First-principles data

Calculations on Mg2SbH (space group P21/m) with DFT (r2SCAN) yield a d_NN(Mg–H) of 1.82 Å and a d_NN(Mg–Sb) of 2.82 Å.